{"compound": "TiPtAg2", "space_group": "P21/m", "method": "HSE12s", "calculated bandgap [eV]": 0.00}
{"compound": "AsS2", "space_group": "C2/m", "method": "rev-vdW-DF2", "shortest interatomic distance involving As [Å]": 2.269}